First-principles data

With DFT (r2SCAN), we obtain for monoclinic TeS4O14 in P21/c a bulk elastic modulus of 12 GPa.
With DFT (r2SCAN), we obtain for tetragonal intermetallic SrMg9Pt2 in I41/amd a bulk elastic modulus of 50 GPa.
Calculations on orthorhombic intermetallic Mn3Zn11 in Cmmm with DFT (r2SCAN) yield a bulk elastic modulus of 94 GPa.
Calculations on tetragonal intermetallic Ti2Nb3Mo4 in I4/mmm with DFT (r2SCAN) yield a bulk elastic modulus of 192 GPa.
With r2SCAN+rVV10, we obtain for hexagonal neodymium rhodium silicide Nd2RhSi3 in P6/mmm a bulk elastic modulus of 108 GPa.
With DFT (r2SCAN), we obtain for tetragonal scandium tantalum germanide ScTaGe in I4/mmm a bulk elastic modulus of 125 GPa.
Calculations on orthorhombic Ag2CdSnTe2Se2 in Fmm2 with DFT (r2SCAN) yield a bulk elastic modulus of 45 GPa.
With DFT (r2SCAN), we obtain for NaCl-type YBi a bulk elastic modulus of 58 GPa.
Calculations on hexagonal nickel manganese oxide Ni2Mn3O8 in P63mc with r2SCAN+U yield a bulk elastic modulus of 170 GPa.
Calculations on CdIn2Se2S2 in F-43m with DFT (r2SCAN) yield a bulk elastic modulus of 66 GPa.
Calculations on Cs6OCl4 in R-3c with DFT (r2SCAN) yield a bulk elastic modulus of 13 GPa.
Calculations on orthorhombic intermetallic Y6MgFe2 in Immm with DFT (r2SCAN) yield a bulk elastic modulus of 47 GPa.
Calculations on monoclinic scandium hafnium nitride Sc2Hf3N4 in C2/m with DFT (r2SCAN) yield a bulk elastic modulus of 210 GPa.
Calculations on tetragonal copper palladium oxide CuPdO2 in P42/mmc with DFT (r2SCAN) yield a bulk elastic modulus of 172 GPa.
Calculations on CrGeO4 in I41md with DFT (r2SCAN) yield a bulk elastic modulus of 258 GPa.
Calculations on monoclinic ZnSnAsP in Cc with DFT (r2SCAN) yield a bulk elastic modulus of 68 GPa.
With r2SCAN+rVV10, we obtain for orthorhombic intermetallic Y2Cu2Zn in Immm a bulk elastic modulus of 82 GPa.
With DFT (r2SCAN), we obtain for rhombohedral NaSr6Nb(BO3)6 in R-3 a bulk elastic modulus of 61 GPa.
With r2SCAN+rVV10, we obtain for monoclinic thallium tin sulfide Tl2Sn2S3 in C2/c a bulk elastic modulus of 24 GPa.
Calculations on rhombohedral cobalt gallium tin sulfide Co3GaSnS2 in R-3m with r2SCAN+rVV10 yield a bulk elastic modulus of 129 GPa.
Calculations on LaZn3In in I4mm with r2SCAN+rVV10 yield a bulk elastic modulus of 74 GPa.
Calculations on monoclinic silver magnesium indium selenide AgMg2InSe4 in Cm with DFT (r2SCAN) yield a bulk elastic modulus of 46 GPa.
Calculations on tetragonal intermetallic Hf4FeBi2 in I4/mcm with DFT (r2SCAN) yield a bulk elastic modulus of 84 GPa.
Calculations on Ba3AlSb3 in Cmce with DFT (r2SCAN) yield a bulk elastic modulus of 33 GPa.
With DFT (r2SCAN), we obtain for tetragonal intermetallic WMo8 in I4/mmm a bulk elastic modulus of 279 GPa.
Measurements on SiC (phase not stated) find a bulk modulus of 221 GPa. With r2SCAN+rVV10, we obtain for 10H-SiC in P3m1 a bulk elastic modulus of 230 GPa.
Calculations on orthorhombic strontium manganese oxide Sr2Mn2O5 in Pbam with DFT (r2SCAN) yield a bulk elastic modulus of 123 GPa.
With DFT (r2SCAN), we obtain for monoclinic silver palladium oxide AgPdO2 in P2/m a bulk elastic modulus of 135 GPa.
Calculations on monoclinic intermetallic Ta5Mo4Mn in C2/m with DFT (r2SCAN) yield a bulk elastic modulus of 198 GPa.
Calculations on monoclinic calcium titanium fluoride CaTiF5 in C2/c with DFT (r2SCAN) yield a bulk elastic modulus of 78 GPa.
With r2SCAN+rVV10, we obtain for monoclinic lead cobalt sulfide Pb15CoS48 in Cm a bulk elastic modulus of 18 GPa.
Calculations on tetragonal copper mercury selenide CuHgSe2 in I-42d with r2SCAN+rVV10 yield a bulk elastic modulus of 65 GPa.